Calculated properties

r2SCAN+rVV10 predicts that the (112) Ba3AuO4 surface (No. 139) has an ionization potential (IP) of 2.67 eV.
r²SCAN predicts that the (010) surface of Sr2RuTaO6 (P21/c) has an ionization potential (IP) of 4.42 eV.
r²SCAN gives the (010) Ca3Sn2O7 surface (No. 62) an ionization potential (IP) of 4.91 eV.
r2SCAN+rVV10 predicts that the (110) TiSn2O4 surface (No. 135) has an ionization potential (IP) of 4.91 eV.